Q: What does DD-PBE0 on HSE06 geometries give for F on O's site next to Ti on Hf's site in monoclinic HfO2 (P21/c) (charge -1, spin 1, on the O site with 3 Hf at a mean 2.08 Å, about C1 symmetry, nucleus: O with 3 Hf at 2.09 to 2.18 Å and 1 Ti at 2.21 Å, 2.21 Å from the atom with the most spin)?
A: The ¹⁷O A_iso is 2.23 MHz, the ¹⁷O dipolar hyperfine coupling T (A∥ = a_iso + 2T) is 0.67 MHz, the ¹⁷O nuclear quadrupole coupling e²Qq/h is -0.62 MHz and the integrated spin magnetization in the atom's Voronoi volume is 0.036 electrons.

Q: What does DFT-HSE06 give for Hf on Al's site next to Zr on Al's site in α-Al2O3 (R-3c) (charge +1, spin 1/2, about C3 symmetry, nucleus: O with 3 Al at 1.84 to 1.99 Å and 1 Zr at 2.02 Å, 2.02 Å from the atom with the most spin, mean of 3 alike)?
A: The ¹⁷O A_iso is -2.40 MHz, the ¹⁷O dipolar hyperfine coupling T (A∥ = a_iso + 2T) is -2.43 MHz, the integrated spin magnetization in the atom's Voronoi volume is 0.021 electrons and the p-projected spin magnetization within the atom's PAW sphere is 0.006 electrons.